formula, symmetry, case, functional, density of states N(E) averaged over approximately EF ± 0.4 eV [states/eV per atom]
Pt₄SrB, No. 191, "neutral Pt vacancy defect (6-fold site), supercell size: 36 atoms", GGA-PBEsol, 0.483